Simulation summary

We ran PET-OMAD-S+D3(BJ) (machine-learned potential) on TaVO₅ [P2₁/m] (applied [100]–[010] shear of +3.6%) (remark: doubtful: the cells may differ in a second way, such as a distortion that only some of them made, so their differences needn't come from the stated change) and found that its energy relative to the unstrained cell is 2.840 meV/atom and its shear stress is 2.275 GPa.

When phosphorus triiodide (PI₃) [R3̄] (ε_[11̄00] = -0.5%, uniaxial) is calculated with rev-vdW-DF2, the energy relative to the unstrained cell is 0.088 meV/atom and the uniaxial stress, positive in tension is -0.108 GPa.

When MoSeTe [P6̄m2] (applied [112̄0]–[0001] shear of +3%) is calculated with rVV10, the energy relative to the unstrained cell is 0.985 meV/atom and the shear stress is 0.427 GPa.

When Mg₂CdZn₅O₈ [R3m] (biaxially strained by +1.5% in the (0001) plane) is calculated with SevenNet-0 (machine-learned potential), the energy relative to the unstrained cell is 3.667 meV/atom and the mean in-plane stress, positive in tension is 2.998 GPa.

We ran CHGNet 0.3.0 (machine-learned potential) on Ag₂Cu₃AuSn₂ [Pm] ((001) biaxial strain, ε∥ = +1%, ε⊥ = 0) (remark: doubtful: it relaxed to a cell whose proportions differ from the given one's by over 8%) and found that its energy relative to the unstrained cell is 1.707 meV/atom and its mean in-plane stress, positive in tension is 1.545 GPa.

When ordered Ni₂In₁.₅Al₁.₅ [P2/m] (ε_[100] = +1.2%, uniaxial) is calculated with MACE-MPA-0 (machine-learned potential), the energy relative to the unstrained cell is 1.364 meV/atom and the uniaxial stress, positive in tension is 2.224 GPa.

We ran MACE-MPA-0 (machine-learned potential) on ScInAl₂O₆ [R3] (biaxially strained by +2% in the (112̄0) plane) and found that its energy relative to the unstrained cell is 7.330 meV/atom and its mean in-plane stress, positive in tension is 5.532 GPa.

When In₆PAs₅ [Cm] (biaxially strained by -4.5% in the (100) plane) is calculated with PBEsol, the energy relative to the unstrained cell is 29.13 meV/atom and the mean in-plane stress, positive in tension is -3.940 GPa.

When tetragonal perovskite barium titanate (ε_[100] = +1%, uniaxial) is calculated with r2SCAN, the energy relative to the unstrained cell is 0.872 meV/atom and the uniaxial stress, positive in tension is 2.149 GPa.

When Co₆PtNi [P6̄m2] (ε_[0001] = -1.6%, uniaxial) is calculated with SevenNet-l3i5 (machine-learned potential), the energy relative to the unstrained cell is 3.217 meV/atom and the uniaxial stress, positive in tension is -5.607 GPa.

When zinc-blende Si₀.₅Ge₀.₅ [F4̄3m] (applied [110]–[001] shear of +1.8%) is calculated with r2SCAN, the energy relative to the unstrained cell is 1.661 meV/atom and the shear stress is 1.385 GPa.

When ordered RuGe₀.₂₅Si₀.₇₅ [R3] (biaxially strained by +2% in the (0001) plane) is calculated with PBEsol, the energy relative to the unstrained cell is 14.21 meV/atom and the mean in-plane stress, positive in tension is 8.339 GPa.

When ordered Zn₀.₅Hg₀.₅I₂ [P4̄m2] (biaxially strained by +1.2% in the (001) plane) is calculated with PBE+D3(BJ), the energy relative to the unstrained cell is 0.992 meV/atom and the mean in-plane stress, positive in tension is 0.328 GPa.

We ran rigid-ion Morse (force field) on Zn₃SiO₅ [P4/nmm] (biaxially strained by -1% in the (001) plane) and found that its energy relative to the unstrained cell is 1.397 meV/atom and its mean in-plane stress, positive in tension is -2.197 GPa.

We ran r2SCAN on scheelite-type silver pertechnetate [I4₁/a] (ε_[001] = +3%, uniaxial) and found that its energy relative to the unstrained cell is 1.020 meV/atom and its uniaxial stress, positive in tension is 0.794 GPa.

When Mg2SiO4 [Fd-3m] (+2% uniaxial strain along [001]) is calculated with PBEsol, the energy relative to the unstrained cell is 2.892 meV/atom and the uniaxial stress, positive in tension is 5.103 GPa.

We ran PBE on rock-salt indium nitride (ε_[001] = +0.8%, uniaxial) and found that its energy relative to the unstrained cell is 0.419 meV/atom and its uniaxial stress, positive in tension is 1.380 GPa.

When cubic zinc sulfide (biaxially strained by -1% in the (111) plane) is calculated with Stillinger-Weber (force field), the energy relative to the unstrained cell is 1.394 meV/atom and the mean in-plane stress, positive in tension is -1.211 GPa.

When Si3Ge3N8 [R3] (+1.5% uniaxial strain along [0001]) is calculated with PBE+D3(BJ), the energy relative to the unstrained cell is 2.885 meV/atom and the uniaxial stress, positive in tension is 5.838 GPa.

We ran PBE on NiFe [R3̄m] ((0001) biaxial strain, ε∥ = +1.6%, ε⊥ = 0) (remark: doubtful) and found that its energy relative to the unstrained cell is 6.626 meV/atom.

We ran rigid-ion Morse (force field) on strontium stannate (SrSnO₃) [Imma] (biaxially strained by +0.75% in the (001) plane) and found that its energy relative to the unstrained cell is 1.332 meV/atom and its mean in-plane stress, positive in tension is 2.097 GPa.

When Zn₂Hg₂S₃Se [Pmm2] (ε_[100] = -1.6%, uniaxial) is calculated with SevenNet-l3i5+D3(BJ) (machine-learned potential), the energy relative to the unstrained cell is 0.896 meV/atom and the uniaxial stress, positive in tension is -0.784 GPa.

When Ga₂Al₂SiO₈ [Cm] (biaxially strained by +0.75% in the (001) plane) is calculated with MACE-MPA-0+D3(BJ) (machine-learned potential), the energy relative to the unstrained cell is 1.243 meV/atom and the mean in-plane stress, positive in tension is 2.609 GPa.

We ran PBE on B20 ruthenium monosilicide (ε_[001] = +0.75%, uniaxial) and found that its energy relative to the unstrained cell is 0.348 meV/atom and its uniaxial stress, positive in tension is 1.265 GPa.

When zinc-blende boron phosphide ((111) biaxial strain, ε∥ = -4.5%, ε⊥ = 0) is calculated with PBE, the energy relative to the unstrained cell is 73.67 meV/atom and the mean in-plane stress, positive in tension is -24.62 GPa.

When ordered SnS₀.₅Se₀.₅ [Pmm2] (biaxially strained by -1% in the (001) plane) is calculated with r2SCAN+SOC, the energy relative to the unstrained cell is 1.691 meV/atom and the mean in-plane stress, positive in tension is -1.006 GPa.

We ran r2SCAN on ordered Cd₀.₅Hg₀.₅S [P4̄m2] (applied [110]–[001] shear of +6.75%) and found that its energy relative to the unstrained cell is 8.797 meV/atom and its shear stress is 1.635 GPa.

We ran MACE-MPA-0 (machine-learned potential) on CoNi₅Al₆ [P2/m] (biaxially strained by -1.6% in the (001) plane) and found that its energy relative to the unstrained cell is 4.665 meV/atom and its mean in-plane stress, positive in tension is -3.824 GPa.

When Mn₂Fe₃ [Fmmm] (ε_[010] = +2.4%, uniaxial) is calculated with PET-OMat-S (machine-learned potential), the energy relative to the unstrained cell is 4.221 meV/atom and the uniaxial stress, positive in tension is 5.054 GPa.

When Cs2RbI3 [I4/mmm] (-1.5% uniaxial strain along [001]) is calculated with MACE-MPA-0+D3(BJ) (machine-learned potential), the energy relative to the unstrained cell is 1.039 meV/atom and the uniaxial stress, positive in tension is -0.435 GPa.

We ran CHGNet 0.3.0 (machine-learned potential) on monoclinic gadolinium oxide [C2/m] (biaxially strained by -1.2% in the (001) plane) and found that its energy relative to the unstrained cell is 3.003 meV/atom and its mean in-plane stress, positive in tension is -2.718 GPa.

When a sheet of Cd2AsBr (+2.4% uniaxial strain in its plane, at right angles to a shortest lattice vector, other dimensions held) is calculated with PET-OMat-S (machine-learned potential), the energy relative to the unstrained cell is 3.112 meV/atom and the uniaxial stress, positive in tension is 0.921 N/m.